Relaxed structures from a DFT study of S on P's site at the P core of the 30° Shockley partial in GaP (F-43m)

They can include metastable forms and reference structures, such as a clean host or a free molecule. Learned potentials proposed many of the starting structures, and made any amorphous part.

The defect in the dipole's cell (Ga288P287S, net moment 1 μB), relaxed in r2SCAN:
576
Lattice="20.6184 -18.908 0.9328 19.5518 18.908 -0.8187 0 0 15.4207" pbc="T T T"
P 12.018 9.049 -0.346
Ga 27.624 9.844 -0.274
P 16.532 5.896 -0.177
Ga 25.442 6.677 -0.195
P 18.743 9.036 -0.155
P 25.415 9.037 -0.198
Ga 14.263 9.827 -0.224
P 14.288 12.192 -0.197
Ga 16.592 3.538 -0.114
Ga 23.287 3.532 -0.092
P 23.224 5.891 -0.144
Ga 18.765 6.675 -0.144
Ga 20.972 9.819 -0.148
P 20.979 12.181 -0.113
Ga 16.531 12.972 -0.123
Ga 23.203 12.967 -0.139
P 23.242 15.331 -0.063
Ga 14.543 0.394 0.039
Ga 21.178 0.386 0.041
P 16.595 15.332 -0.038
Ga 18.837 16.132 -0.011
P 12.348 -0.426 0.094
Ga 25.827 -2.746 0.228
Ga 12.459 -2.785 0.263
Ga 10.291 -5.963 0.447
P 30.427 -3.448 0.388
Ga 30.409 -5.834 0.48
P 10.276 -3.614 0.455
P 8.067 -6.718 0.577
Ga 5.909 -2.788 0.71
Ga 32.695 -2.701 0.828
P 6.092 -0.419 0.879
Ga 3.879 0.405 0.934
P 39.642 -0.408 1.07
Ga 37.439 0.398 1.124
P 32.869 -0.355 1.231
P 4.082 2.765 1.159
Ga 6.343 3.536 1.225
P 6.394 5.901 1.317
Ga 33.165 3.603 1.443
P 33.201 5.952 1.477
Ga 8.645 6.664 1.495
P 10.968 2.719 1.627
P 30.953 2.887 1.609
Ga 28.759 6.733 1.61
P 28.742 9.08 1.631
Ga 10.896 9.863 1.557
Ga 13.207 3.534 1.73
P 13.16 5.896 1.657
P 26.56 5.904 1.724
Ga 15.4 6.679 1.737
P 15.387 9.041 1.717
Ga 24.298 9.806 1.74
P 17.718 2.747 1.835
P 24.406 2.747 1.838
Ga 19.945 3.528 1.847
Ga 26.615 3.54 1.776
P 19.882 5.887 1.791
Ga 22.107 6.668 1.784
P 22.077 9.027 1.776
Ga 17.624 9.822 1.77
P 17.641 12.184 1.806
P 24.289 12.162 1.776
Ga 19.873 12.972 1.825
P 28.888 -0.391 1.881
Ga 24.534 0.388 1.934
P 19.927 15.334 1.907
Ga 22.157 16.135 1.89
P 15.621 -0.399 2.003
P 22.321 -0.403 1.968
Ga 11.222 0.4 1.974
Ga 17.84 0.391 1.972
P 18.014 -16.142 2.124
Ga 20.237 -15.344 2.094
P 20.232 -3.543 2.101
Ga 15.764 -2.756 2.119
Ga 22.457 -2.76 2.105
P 20.298 -12.983 2.167
Ga 15.864 -12.182 2.222
Ga 22.529 -12.196 2.178
P 15.868 -9.825 2.242
P 22.551 -9.834 2.203
Ga 24.787 -9.052 2.246
Ga 18.089 -9.043 2.202
P 18.067 -6.685 2.182
P 24.78 -6.69 2.218
Ga 20.291 -5.902 2.168
P 13.555 -3.551 2.2
P 26.974 -3.536 2.196
Ga 29.206 -2.709 2.238
Ga 30.94 0.628 2.241
Ga 13.605 -5.912 2.252
Ga 27.016 -5.897 2.287
P 29.282 -9.863 2.39
Ga 11.413 -9.057 2.358
P 11.391 -6.7 2.377
P 31.535 -6.665 2.442
Ga 9.16 -2.9 2.419
P 9.178 -0.591 2.398
Ga 6.95 -5.976 2.53
P 6.956 -3.631 2.605
Ga 33.787 -5.909 2.653
P 33.84 -3.547 2.737
Ga 36.106 -2.777 2.83
P 2.769 -0.403 2.853
Ga 0.558 0.402 2.909
Ga 7.165 0.432 2.878
P 36.338 -0.418 3.032
Ga 34.145 0.362 3.129
P 7.472 2.756 3.179
P 34.25 2.753 3.326
Ga 32.095 6.726 3.42
Ga 9.764 3.456 3.49
Ga 29.887 3.697 3.547
P 9.771 5.844 3.461
P 29.858 6.021 3.539
P 12.016 9.047 3.512
Ga 12.011 6.668 3.561
Ga 14.259 9.83 3.633
Ga 27.631 9.823 3.583
P 14.346 2.74 3.697
P 27.727 2.758 3.696
Ga 16.584 3.529 3.744
P 16.526 5.889 3.68
P 23.228 5.888 3.709
Ga 18.76 6.671 3.712
Ga 25.446 6.677 3.658
P 18.739 9.031 3.7
P 25.415 9.034 3.657
Ga 20.968 9.815 3.708
P 14.28 12.197 3.661
P 20.975 12.177 3.743
Ga 16.523 12.973 3.736
Ga 23.198 12.963 3.72
Ga 27.802 0.374 3.824
P 21.072 2.743 3.782
Ga 23.288 3.529 3.76
P 16.579 15.334 3.826
P 23.239 15.327 3.798
Ga 18.818 16.133 3.847
P 18.992 -0.401 3.893
P 25.606 -0.405 3.9
Ga 14.481 0.388 3.919
Ga 21.202 0.386 3.882
P 21.34 -16.138 4.013
Ga 23.579 -15.343 4.026
P 16.895 -3.547 4.042
Ga 19.109 -2.758 4.016
P 12.241 -0.419 4.01
Ga 16.905 -15.349 4.067
P 16.963 -12.984 4.133
P 23.645 -12.982 4.106
Ga 19.185 -12.195 4.101
P 19.201 -9.833 4.125
Ga 21.428 -9.049 4.126
P 21.412 -6.688 4.104
Ga 16.951 -5.905 4.108
Ga 23.644 -5.908 4.13
P 23.589 -3.549 4.055
Ga 12.438 -2.774 4.129
Ga 25.818 -2.755 4.09
Ga 25.888 -12.201 4.17
P 25.918 -9.833 4.187
Ga 14.757 -9.049 4.179
P 14.735 -6.694 4.163
P 28.173 -6.666 4.241
P 30.441 -3.444 4.238
P 12.542 -9.836 4.256
Ga 28.161 -9.044 4.291
Ga 10.274 -5.947 4.333
Ga 30.414 -5.831 4.332
P 8.063 -6.734 4.439
P 10.247 -3.582 4.372
Ga 5.91 -2.797 4.571
Ga 32.731 -2.732 4.67
Ga 31.007 0.625 4.722
P 6.067 -0.425 4.754
Ga 3.868 0.408 4.804
P 39.594 -0.405 4.929
Ga 37.388 0.398 5
P 4.073 2.77 5.021
P 33.057 -0.412 5.075
Ga 6.327 3.558 5.096
P 6.387 5.917 5.179
Ga 33.186 3.608 5.274
P 33.208 5.955 5.327
P 30.988 2.87 5.425
Ga 8.641 6.67 5.351
Ga 10.895 9.866 5.413
P 10.936 2.669 5.499
P 13.148 5.875 5.515
Ga 28.755 6.731 5.493
P 28.743 9.073 5.5
Ga 13.188 3.505 5.591
Ga 26.606 3.541 5.612
P 19.886 5.887 5.645
P 26.555 5.902 5.58
Ga 15.392 6.668 5.592
Ga 22.11 6.668 5.636
P 15.382 9.032 5.57
P 22.078 9.026 5.631
Ga 17.619 9.815 5.624
Ga 24.299 9.804 5.596
P 24.288 12.16 5.634
P 29.063 -0.34 5.727
P 17.729 2.747 5.686
P 24.398 2.745 5.694
Ga 19.952 3.53 5.7
P 17.636 12.177 5.658
Ga 19.866 12.966 5.678
Ga 22.138 16.133 5.741
P 15.677 -0.408 5.816
P 22.3 -0.407 5.833
Ga 17.88 0.392 5.802
Ga 24.503 0.386 5.812
P 19.915 15.328 5.757
P 18 -16.14 5.982
Ga 20.226 -15.342 5.95
P 20.294 -12.98 6.022
Ga 22.525 -12.191 6.033
P 18.067 -6.686 6.038
Ga 20.29 -5.903 6.024
P 13.581 -3.572 6.032
P 20.23 -3.545 5.958
P 26.995 -3.518 6.049
Ga 15.783 -2.765 5.963
Ga 22.453 -2.763 5.962
Ga 11.165 0.352 6.011
Ga 15.869 -12.18 6.074
P 15.87 -9.825 6.098
P 22.551 -9.829 6.057
Ga 18.09 -9.044 6.057
Ga 24.789 -9.046 6.103
P 24.786 -6.682 6.073
Ga 13.621 -5.931 6.097
Ga 27.025 -5.884 6.142
Ga 29.234 -2.676 6.087
P 29.281 -9.859 6.245
Ga 11.425 -9.1 6.199
P 11.421 -6.758 6.202
P 31.531 -6.663 6.299
Ga 6.951 -5.978 6.387
Ga 9.157 -2.9 6.383
Ga 33.782 -5.906 6.518
P 6.948 -3.631 6.474
P 33.827 -3.543 6.615
Ga 36.088 -2.764 6.696
P 2.723 -0.403 6.693
Ga 0.532 0.407 6.748
Ga 7.064 0.409 6.741
P 36.27 -0.4 6.924
Ga 34.058 0.423 7.047
P 7.455 2.74 7.03
P 9.146 -0.603 7.064
P 34.235 2.788 7.193
Ga 9.754 3.464 7.344
P 9.765 5.848 7.315
Ga 32.094 6.711 7.278
Ga 29.893 3.588 7.384
P 29.875 5.945 7.387
Ga 12.009 6.668 7.414
P 12.015 9.046 7.365
Ga 27.623 9.825 7.439
P 14.374 2.742 7.546
P 27.708 2.771 7.543
P 16.534 5.896 7.533
Ga 25.441 6.67 7.515
P 25.412 9.027 7.513
Ga 14.26 9.825 7.487
P 14.284 12.19 7.514
Ga 27.877 0.419 7.62
P 21.072 2.742 7.64
Ga 16.6 3.54 7.594
Ga 23.288 3.529 7.617
P 23.223 5.887 7.566
Ga 18.766 6.675 7.566
P 18.74 9.033 7.555
Ga 20.968 9.814 7.562
P 20.969 12.175 7.598
Ga 16.526 12.97 7.588
Ga 23.189 12.958 7.573
P 23.209 15.318 7.65
P 25.662 -0.393 7.728
Ga 14.626 0.396 7.743
Ga 21.188 0.384 7.747
P 16.585 15.33 7.672
Ga 18.823 16.133 7.701
P 12.471 -0.448 7.812
P 18.978 -0.401 7.758
P 21.331 -16.135 7.867
Ga 16.902 -15.343 7.929
Ga 23.568 -15.335 7.882
P 16.894 -3.548 7.9
P 23.595 -3.543 7.909
Ga 19.108 -2.758 7.873
Ga 25.826 -2.746 7.938
P 16.961 -12.979 7.991
P 23.64 -12.975 7.961
Ga 19.184 -12.193 7.959
Ga 25.883 -12.199 8.032
P 19.201 -9.831 7.982
P 25.915 -9.832 8.046
Ga 14.753 -9.057 8.036
Ga 21.429 -9.046 7.982
P 14.733 -6.699 8.023
P 21.415 -6.685 7.96
Ga 16.949 -5.907 7.966
Ga 23.647 -5.903 7.985
Ga 12.495 -2.814 7.973
P 12.537 -9.846 8.121
Ga 28.159 -9.044 8.147
P 28.169 -6.666 8.098
P 30.427 -3.446 8.099
Ga 10.319 -6.07 8.159
Ga 30.409 -5.832 8.19
P 10.35 -3.755 8.165
P 8.071 -6.741 8.288
Ga 5.862 -2.791 8.417
Ga 32.696 -2.699 8.538
P 5.898 -0.416 8.584
Ga 3.75 0.427 8.662
P 39.616 -0.407 8.784
Ga 37.421 0.399 8.836
P 32.874 -0.354 8.942
P 4.055 2.776 8.877
Ga 6.327 3.541 8.949
P 6.384 5.905 9.038
Ga 33.166 3.602 9.156
P 33.202 5.951 9.194
Ga 8.638 6.666 9.208
P 9.215 -0.609 9.337
P 10.989 2.698 9.325
P 30.954 2.886 9.322
Ga 28.759 6.725 9.322
P 28.746 9.07 9.344
Ga 10.894 9.863 9.267
Ga 13.218 3.532 9.435
P 13.164 5.894 9.364
P 26.559 5.9 9.435
Ga 15.403 6.68 9.446
P 15.387 9.041 9.427
Ga 24.303 9.811 9.449
P 17.73 2.749 9.543
P 24.405 2.746 9.549
Ga 26.615 3.538 9.487
P 19.887 5.89 9.501
Ga 22.111 6.672 9.494
P 22.081 9.03 9.485
Ga 17.623 9.821 9.481
P 17.636 12.183 9.517
P 24.298 12.169 9.481
Ga 19.866 12.969 9.536
P 28.888 -0.39 9.593
Ga 24.533 0.387 9.647
Ga 19.952 3.533 9.556
P 19.912 15.33 9.618
Ga 22.135 16.132 9.601
P 15.682 -0.404 9.706
P 22.32 -0.403 9.682
Ga 11.314 0.372 9.663
Ga 17.881 0.394 9.682
P 18.005 -16.14 9.836
Ga 20.226 -15.339 9.807
P 20.233 -3.543 9.814
Ga 15.791 -2.763 9.827
Ga 22.457 -2.76 9.817
P 20.293 -12.979 9.879
Ga 15.864 -12.183 9.935
Ga 22.523 -12.191 9.892
P 22.548 -9.83 9.915
Ga 18.089 -9.044 9.914
P 18.067 -6.685 9.896
P 24.778 -6.687 9.931
Ga 20.291 -5.902 9.88
P 13.592 -3.575 9.906
P 26.973 -3.534 9.908
Ga 29.205 -2.708 9.949
P 15.868 -9.826 9.957
Ga 24.784 -9.049 9.962
Ga 13.623 -5.933 9.96
Ga 27.014 -5.895 9.999
Ga 9.198 -2.9 10.014
Ga 30.943 0.627 9.953
P 29.279 -9.862 10.101
Ga 11.427 -9.098 10.074
P 11.423 -6.757 10.089
P 31.534 -6.665 10.153
Ga 6.961 -5.958 10.23
P 6.978 -3.606 10.288
Ga 33.786 -5.909 10.364
P 33.839 -3.547 10.449
Ga 7.21 0.375 10.391
Ga 36.104 -2.776 10.544
P 2.702 -0.406 10.579
Ga 0.514 0.407 10.634
P 36.338 -0.418 10.752
Ga 34.146 0.362 10.845
P 7.505 2.702 10.857
P 34.249 2.753 11.042
Ga 32.097 6.726 11.141
Ga 9.783 3.451 11.176
P 9.776 5.84 11.163
P 12.017 9.047 11.22
Ga 29.887 3.697 11.26
P 29.859 6.021 11.253
Ga 12.015 6.669 11.266
Ga 14.26 9.831 11.343
Ga 27.633 9.832 11.289
P 14.364 2.746 11.4
P 27.727 2.758 11.408
P 16.533 5.895 11.388
P 23.23 5.891 11.42
Ga 18.766 6.675 11.422
Ga 25.447 6.681 11.368
P 18.744 9.035 11.41
P 25.418 9.039 11.366
Ga 20.972 9.819 11.417
P 14.281 12.198 11.372
Ga 16.524 12.973 11.448
Ga 23.205 12.969 11.423
Ga 27.801 0.375 11.536
P 21.074 2.745 11.495
Ga 16.596 3.536 11.451
Ga 23.289 3.531 11.471
P 20.981 12.181 11.451
P 16.579 15.334 11.539
P 23.249 15.332 11.493
P 12.328 -0.429 11.648
P 18.995 -0.399 11.62
P 25.605 -0.404 11.613
Ga 14.534 0.394 11.598
Ga 21.204 0.388 11.601
Ga 18.819 16.133 11.563
P 21.328 -16.135 11.727
Ga 23.568 -15.335 11.742
Ga 19.112 -2.756 11.732
Ga 16.902 -15.348 11.782
P 16.962 -12.983 11.847
P 23.639 -12.976 11.821
Ga 19.183 -12.194 11.816
P 19.199 -9.832 11.84
Ga 21.427 -9.047 11.839
P 21.411 -6.687 11.818
Ga 16.952 -5.904 11.824
Ga 23.642 -5.906 11.843
P 16.898 -3.545 11.763
P 23.587 -3.547 11.769
Ga 12.465 -2.787 11.817
Ga 25.817 -2.754 11.802
Ga 25.885 -12.203 11.889
P 25.917 -9.835 11.901
Ga 14.758 -9.049 11.896
P 14.737 -6.694 11.885
P 30.441 -3.444 11.949
P 12.544 -9.838 11.987
Ga 28.16 -9.044 12.003
P 28.172 -6.666 11.952
Ga 10.288 -5.951 11.999
Ga 30.413 -5.832 12.043
P 10.27 -3.588 11.978
P 8.071 -6.723 12.138
Ga 5.916 -2.775 12.25
Ga 32.731 -2.732 12.382
P 6.103 -0.406 12.366
Ga 31.008 0.624 12.435
Ga 3.892 0.403 12.466
P 39.592 -0.406 12.665
Ga 37.387 0.398 12.725
P 4.086 2.763 12.719
P 33.057 -0.412 12.789
Ga 6.355 3.516 12.782
P 6.398 5.888 12.882
Ga 33.185 3.609 12.99
P 33.209 5.957 13.047
P 30.988 2.87 13.138
Ga 8.645 6.662 13.055
Ga 10.895 9.864 13.122
P 10.964 2.696 13.19
P 13.158 5.887 13.221
Ga 28.755 6.741 13.203
P 28.742 9.086 13.209
Ga 13.209 3.522 13.294
Ga 26.606 3.545 13.324
P 26.556 5.907 13.29
Ga 15.4 6.675 13.3
Ga 22.112 6.673 13.347
P 15.387 9.038 13.28
P 22.083 9.033 13.34
Ga 17.625 9.82 13.334
Ga 24.305 9.815 13.305
P 24.3 12.175 13.338
P 29.063 -0.341 13.438
P 17.727 2.75 13.399
P 24.399 2.748 13.405
Ga 19.951 3.532 13.411
P 19.888 5.891 13.356
P 17.644 12.181 13.369
Ga 19.876 12.971 13.388
Ga 22.164 16.135 13.446
P 15.651 -0.398 13.543
Ga 17.862 0.393 13.525
Ga 24.503 0.389 13.526
P 19.934 15.333 13.467
P 22.299 -0.405 13.551
Ga 11.257 0.383 13.57
P 17.999 -16.141 13.696
Ga 20.225 -15.342 13.666
P 20.293 -12.981 13.736
Ga 22.524 -12.191 13.749
Ga 20.288 -5.902 13.739
P 20.229 -3.543 13.675
Ga 15.774 -2.756 13.678
Ga 22.452 -2.761 13.677
S 9.163 -0.588 13.672
Ga 15.869 -12.178 13.789
P 15.869 -9.822 13.815
P 22.551 -9.829 13.77
Ga 18.089 -9.042 13.772
Ga 24.788 -9.045 13.815
P 18.065 -6.683 13.755
P 24.786 -6.681 13.785
Ga 13.613 -5.917 13.812
P 13.567 -3.557 13.752
P 26.995 -3.518 13.76
Ga 29.234 -2.677 13.798
Ga 11.416 -9.063 13.918
P 11.4 -6.709 13.919
Ga 27.025 -5.884 13.853
P 29.282 -9.865 13.953
P 31.532 -6.664 14.009
Ga 9.177 -2.887 13.953
Ga 6.963 -5.954 14.087
Ga 33.783 -5.907 14.229
P 6.965 -3.597 14.156
P 33.828 -3.544 14.327
Ga 36.089 -2.765 14.409
P 2.792 -0.404 14.397
Ga 7.164 0.395 14.366
Ga 0.58 0.403 14.464
P 36.269 -0.402 14.643
P 7.501 2.719 14.73
Ga 34.058 0.421 14.762
P 34.237 2.786 14.905
Ga 9.781 3.468 15.049
P 9.773 5.85 15.02
Ga 32.089 6.727 14.99
Ga 29.893 3.593 15.094
P 29.874 5.952 15.097
Ga 12.015 6.672 15.122
Ga 27.878 0.421 15.33
P 14.361 2.746 15.26
P 27.709 2.774 15.253
P 25.664 -0.392 15.439
P 21.069 2.744 15.352
P 18.963 -0.399 15.477
P 21.347 -16.138 15.575
Ga 16.904 -15.344 15.642
Ga 23.586 -15.345 15.586
P 16.881 -3.541 15.617
P 23.596 -3.543 15.62
Ga 19.099 -2.756 15.587
P 16.963 -12.981 15.703
P 23.648 -12.984 15.67
Ga 19.185 -12.193 15.671
Ga 25.892 -12.209 15.732
P 19.203 -9.831 15.694
Ga 14.748 -9.045 15.749
Ga 21.43 -9.046 15.694
P 14.722 -6.687 15.738
P 21.416 -6.686 15.671
Ga 16.941 -5.901 15.679
Ga 23.648 -5.903 15.695
P 12.528 -9.824 15.834
P 25.919 -9.84 15.751
P 28.17 -6.67 15.807
Ga 28.161 -9.048 15.855
